| Compound | Case | Method | Remark | Result |
|---|---|---|---|---|
| (101) surface of α-cristobalite SiO2 with 4.9 Q³ silanols/nm² | cell's unreacted O-H bonds (4, held in place) around the step Hf-O-H* + SiCl4 → Hf-O-SiCl3* + HCl (earlier: HfCl4 binds at O-H and loses Cl as HCl, then H2O replaces the grafted group's Cl with OH, releasing HCl (three times)), 1.6 nm² cell | PBEsol Born charges | not checked against measurements; rough, from few k-points | sum of the infrared intensities of their stretching vibrations before the step, for light polarized along the surface normal 33 km/mol |
| H–Si(110) (one Si–H bond per surface Si) | cell's unreacted Si-H bonds (11, held in place) around the step Si-H* + HfCl4 → Si-HfCl3* + HCl, 1.3 nm² cell | PBEsol Born charges | not checked against measurements; the product may have lower forms; rough, from few k-points | post-reaction IR intensity summed over their stretching modes, with the field perpendicular to the surface 40 km/mol |
| H-terminated Ge(110) (apart from the reaction site) | cell's unreacted Ge-H bonds (9, held in place) around the step SiH3CH3(g) → SiH2CH3* + H* (at two bonded surface atoms (bare Ge and bare Ge)), 1.4 nm² cell | PBEsol Born charges | not checked against measurements; the product may have lower forms; rough, from few k-points | post-reaction IR intensity summed over their stretching modes, with the field perpendicular to the surface 116 km/mol |